Computed values

Calculations on the reaction S(g) → S(surface) on Rh(111) surface carrying 4.0 adsorbed sulfur atoms per nm², with no termination before adsorption (0.75 nm² surface cell) with r2SCAN+rVV10 (remark: this method missed its lab check; r2SCAN+rVV10's magnetism here may be an artefact) yield an average ΔE of reaction over the coverage range from zero to the present coverage of -5.70 eV.
Calculations on an La_Hf–V_O pair at the 180° domain wall lying in the (100) plane of the polar o-phase (Pca2₁) of HfO2 (tetragonal pattern reversed, polar layers in register, charge +1, defect at (0, 0, 0) and (-0.25, -0.25, 0.25) in the non-polar parent cell, 3-fold O site, one defect per 51 Å² of wall) with LDA on r2SCAN+rVV10 geometries (remark: not checked against measurements; the wall slides freely from some places; the wall is held partway through a step, so it depends on the defects' spacing; uncorrected for its images' field, which can attract the wall) yield a trapping energy of the defect at the domain wall, positive if attractive of 1.001 eV.
Calculations on the aqueous [As(C2O4)(OH)4]⁻/[As(C2O4)(OH)2]⁻ redox couple (reduction consumes 2 H⁺ and 2 e⁻ and releases 2 H2O) (ligand, in any protonation state: oxalate) with LC-ωPBE-D3(BJ)/SMD//B3LYP-D4 with no outer waters (remark: the same calculation in ωB97M-V/SMD missed its lab check; the method's mean absolute error on like measurements is 0.44 V) yield a standard half-cell reduction potential versus SHE of 0.45 V.
With r2SCAN on r2SCAN+rVV10 geometries, we obtain for one HCl molecule in GeS2 glass (at one cell's bottleneck, in a ring of 12 Ge and 12 S atoms, centred 2.68 Å from the nearest atom of the undisturbed glass, closest contact H to S 2.26 Å) (remark: not checked against measurements; a learned potential made the glass; for the intact gas, which may also react with the glass; the top is approximate, as no saddle converged) a permeation activation energy EP (maximum along the most favorable pathway through the glass, measured from the free gas) of 0.32 eV and a diffusion energy barrier ΔE_diff (top of the easiest pathway through the glass, with the lowest-energy site as zero) of 0.58 eV.